Calculated properties

According to optPBE-vdW, Al3N2As [I-4m2, No. 119] (-0.75% biaxial strain in the (001) plane, indexed on the ordered cell) has a density of states within about 0.4 eV of the Fermi level of 0.125 states/eV per atom.

At the r2SCAN level, a neutral Pt vacancy (10-fold site) in LaPt3Sn [P4mm] (30-atom cell) shows a mean outward shift of the defect site's first shell of neighbours of -0.052 Å and a largest shift of a host atom of 0.297 Å.

According to rev-vdW-DF2, Pd7InGe2 [I4/mmm, No. 139] (remark: doubtful: it includes the strain energy of another functional's geometry) has a formation energy of -0.40 eV/atom.

At the r2SCAN level, Zr2V3Pt [P63/mmc, No. 194] shows a density of states within about 0.4 eV of the Fermi level of 0.919 states/eV per atom.

At the r2SCAN level, Mg-site Cd (Cd(Mg)) in MgScIrPt [P4mm, No. 99] (sublattice concentration 1/8) shows a substitution energy of 1.08 eV.

According to GW (G0W0 from r2SCAN), S-site Se (Se(S)) (4-fold site) in magnesium disulfate [P-1, No. 2] (sublattice concentration 1/8) has a calculated widest gap near the Fermi level of 8.815 eV and a calculated gap between filled and empty levels of 8.815 eV.

At the HSE06 level, the (010) surface of Mn2SbVO6 [P21/c, No. 14] (film thickness 5.4 Å) (remark: not the ground state) shows a net magnetic moment of 1.00 μB/atom.

At the HSE06 level, a neutral Se vacancy (site 6 of 6) in KP2BiSe6 [P21] (40-atom cell, from the pure elements) shows a formation energy of 1.04 eV.